Computed values

[r2SCAN with a full core hole] amorphous InGaZnO4, O atom (neighbours Ga at 1.85 Å (which has 4 O), In at 2.15 Å (6 O), In at 2.37 Å (4 O), In at 2.44 Å (4 O); 3.06 Å from the defect) at an O vacancy (charge 0; the missing O was bonded to 2 In and 1 Zn; nearest metals In at 1.7 Å, In at 2.0 Å, Zn at 2.6 Å, Ga at 3.4 Å and Ga at 3.7 Å), 1 eV broadening, energies calibrated against the measured ZnO peak (remark: such values missed their lab check; a learned potential made the glass): oxygen K-edge photoabsorption onset (defined by σ reaching 0.25 Mb) = 531.23 eV, O K-edge XAS centroid (528–548 eV) = 538.14 eV, position of the 1st of 4 absorption peaks at the O K edge = 534.0 eV, energy of the 2nd of 4 maxima in the oxygen K-edge X-ray absorption spectrum = 536.6 eV, oxygen K-edge NEXAFS peak position (3rd peak out of 4) = 539.7 eV, oxygen K-edge absorption peak energy (4th of 4 peaks) = 544.8 eV